Simulation summary

Task: estimate the r2SCAN+rVV10 result for a freestanding (001)-oriented monoclinic Hf0.5Zr0.5O2 (P21/c) thin film with a thickness of 6 cation layers (planes alternating Hf and Zr, 2×1 in-plane supercell, unpassivated, 2 La substituting Hf plus 1 O vacancy per 53 Å² surface cell, dopants in the second cation layer from the lower-vacuum-level face of the undoped film) (remark: not checked against measurements; the doped film is only metastable).
Answer: average effective coordination number (ECN) of lanthanum atoms 6.25, avg. bond length (La) 2.434 Å, average net Bader charge per La atom 2.13 e, min. La–La pair distance 3.68 Å, minimum distance between La and the oxygen vacancy 1.66 Å and average change in bond vectors far from the dopants 0.05 Å